First-principles data

Within MACE-MPA-0 (machine-learned potential), TiVS2 in P312 is found to have a bulk modulus of 154 GPa.
ScMnPt2 in P4/mmm (-1.2% biaxial strain in the (001) plane) was studied in DFT (r2SCAN), where its net magnetic moment equals 0.98 μB per atom.
GaAl2As3 in P3m1 (+2.4% biaxial strain in the (0001) plane) was studied in DFT-PBEsol, where its computed smallest direct gap equals 0.692 eV.
Within MS2, Cu3AsS4 in P-43m is found to have a density of states within about 0.2 eV of the Fermi level of 0.263 states/eV per atom.